Q: What does evGW@r2SCAN give for LaScRh2Te2 in P-4m2, #115?
A: The calculated band gap Eg is 0.8 eV.

Task: estimate the hybrid DFT (HSE06) result for La2CoO4 in Cmce (no spin).
Answer: calculated band gap Eg 0.0 eV

Task: estimate the r2SCAN+rVV10 result for Si8Ge3C3Sn2 in Pm (at 4.5 GPa).
Answer: calculated band gap Eg 0.0 eV

Q: What does HSEsol give for Ca2TiSnO6 in Fm-3m, #225 (on the lattice of Pb2TiSnO6)?
A: The calculated band gap Eg is 4.6 eV.

Task: estimate the hybrid DFT (HSE06) result for In2GaP2As in Cm.
Answer: calculated band gap Eg 1.2 eV

Q: What does HSE12s give for HfGa2F8 in C2/m, #12?
A: The calculated band gap Eg is 5.7 eV.

Q: What does DFT (PBEsol) give for Ta2NbN3 in P-6?
A: The calculated band gap Eg is 0.0 eV.

Q: What does hybrid DFT (HSE06) give for LiBa4Bi3O12 in Im-3m, #229 (on the lattice of LiBa4Ta3O12) (remark: doubtful: two programs disagree under PBEsol)?
A: The calculated band gap Eg is 2.4 eV.

Q: What does PBEsol+D3(BJ) give for C6H2B2Cl2O4 in P-1, #2 (at 1 GPa)?
A: The calculated band gap Eg is 3.2 eV.

Q: What does MS2 give for LiTiZr2O6 in I4/m, #87?
A: The calculated band gap Eg is 0.0 eV.

Task: estimate the hybrid DFT (HSE06) result for K2NaYCl6 in R-3 (+3% biaxial strain in the (0001) plane).
Answer: calculated band gap Eg 6.5 eV

Task: estimate the hybrid DFT (HSE06) result for Ca2AuCu4As3 in P-4m2 (+2.4% biaxial strain in the (001) plane, other dimensions held).
Answer: calculated band gap Eg 0.0 eV